Within r²SCAN, Hf<sub>2</sub>Ti<sub>3</sub>NbN<sub>6</sub> (space group C2/m, monoclinic) is found to have a theoretical E<sub>gap</sub> of 0.00 eV.

Within HSE06, CoIrSe<sub>3</sub> (space group P2<sub>1</sub>/c, monoclinic) is found to have a theoretical E<sub>g</sub> (direct) of 0.69 eV.

Ni<sub>2</sub>MnS<sub>3</sub> (space group R-3c, rhombohedral) was studied in r²SCAN, where its G-modulus equals 45 GPa and its tensile modulus equals 118 GPa.

Within HSEsol, InAsTe3 (space group R3m) is found to have a formation energy from the elements of -0.16 eV per atom.

Within r2SCAN+rVV10, Ag<sub>7</sub>CuI<sub>8</sub> (space group F-43m, cubic) is found to have a magnetic moment per atom of 0.00 μ_B/atom.

LaZn<sub>12</sub>Al (space group Fm-3c, cubic) was studied in LDA, where its formation energy from the elements equals -0.19 eV per atom.

Within HSE06, LiSi2BN4 (space group Pmn21) is found to have a theoretical E<sub>gap</sub> of 5.76 eV.

Within Boltzmann equation in r2SCAN+U, Cs<sub>2</sub>Ni<sub>2</sub>W<sub>3</sub>O<sub>12</sub> (space group P2<sub>1</sub>3, cubic) (temperature: 300) is found to have a mode-averaged phonon linewidth normalized by frequency at 300 K in r2SCAN with a Hubbard U correction of 5.9 % and a relative coherence contribution to the lattice thermal conductivity at 300 K (r2SCAN+U) of 63 %.

Within r²SCAN, RbHg<sub>4</sub> (space group I4/mmm, tetragonal) is found to have a V/N of 32.0 Å^3/atom.

Os4AlSi3 (space group P4/mmm) (wavelength: 1240, thickness: 10) was studied in r²SCAN, where its smallest principal plasma frequency ħω_p equals 5.73 eV, its median-to-maximum ratio of the plasma frequencies along the three principal axes equals 1, its reflectance at 1240 nm equals 91 %, its −ε<sub>1</sub>/ε<sub>2</sub> at 1240 nm equals 3.94, its CIE 1976 lightness (L*) equals 60 and its CIE a* equals -5.

TiTa<sub>2</sub>SbTe<sub>6</sub> (space group Fmm2, orthorhombic) was studied in r2SCAN+rVV10, where its magnetic moment per atom equals 0.00 μ_B/atom.

WSiP3 (space group P-3m1) was studied in rev-vdW-DF2, where its density equals 5.64 g/cm³ and its decomposition energy ΔE<sub>d</sub> (compound minus competing phases) equals 22 meV/atom.